compound & space group & system & functional & remark & result \\
\hline
hexagonal Ba$_3$MgSb$_2$O$_9$ & P6$_3$/mmc & antimony on the magnesium site (Sb$_{\mathrm{Mg}}$) & r2SCAN with HSE06 band edges & further charges may be stable & trap level E$_t$ − E$_v$ (3+/+) 2.68 eV; trap depth E$_c$ − E$_t$ (3+/+) 2.14 eV \\
Ba2InSbO6 & Fm-3m & (100) surface, ending in O over 2 Ba, from the bulk band edges & DFT-HSE06 & - & VBM depth below vacuum 4.92 eV \\
orthorhombic CuInHfS$_4$ & Imma & hafnium vacancy defect (v$_{\mathrm{Hf}}$) & r2SCAN with HSE06 band edges & further charges may be stable & trap level E$_t$ − E$_v$ (2+/+) 0.33 eV; trap depth E$_c$ − E$_t$ (2+/+) 0.97 eV; trap level E$_t$ − E$_v$ (+/0) 0.43 eV; donor ionization energy (+/0) 0.87 eV; trap level E$_t$ − E$_v$ (0/2-) 0.83 eV; trap depth E$_c$ − E$_t$ (0/2-) 0.47 eV \\
monoclinic Ge(TeO$_3$)$_2$ & P2$_1$/c & interstitial hydrogen (H$_{\mathrm{i}}$) & DFT-HSE06 & - & trap level E$_t$ − E$_v$ (+/0) 3.69 eV; donor ionization energy (+/0) 1.69 eV; acceptor ionization energy (0/-) 4.01 eV; trap depth E$_c$ − E$_t$ (0/-) 1.37 eV \\
AsS2 & P21 & (21-2) surface, ending in S (out of AsS2) over S, half a plane of As4S6, S and As2S2, from the bulk band edges & r2SCAN+rVV10 & - & VBM depth below vacuum 5.74 eV \\
Lu$_2$Ru$_{1.25}$Ti$_{0.75}$O$_7$ & Fd$\bar{3}$m & disordered solid solution & DFT-r2SCAN & - & average volume per atom 11.5 Å^3/atom \\
M-Nb2O5 & I4/mmm & O vacancy, site 16l at 0.07 0.21 0 & DD-RSH-CAM & further charges may be stable; By its imaginary polar vibration the perfect crystal would distort at 0 K, and these numbers are for the undistorted form & trap level E$_t$ − E$_v$ (2+/+) 3.77 eV; trap depth E$_c$ − E$_t$ (2+/+) 0.00 eV; trap level E$_t$ − E$_v$ (+/0) 3.77 eV; donor ionization energy (+/0) 0.00 eV \\
orthorhombic Cu$_3$AsSe$_2$S$_2$ (010) & Fmm2 & Cu$_2$Se$_2$-terminated, with CuAsS$_2$ beneath and, on the other side, CuAsS$_2$-terminated, with Cu$_2$Se$_2$ beneath & DFT-r2SCAN & - & mean specific surface energy 0.31 J/m^2; average tensile surface stress (τ$_{11}$ + τ$_{22}$)/2 1.2 N/m \\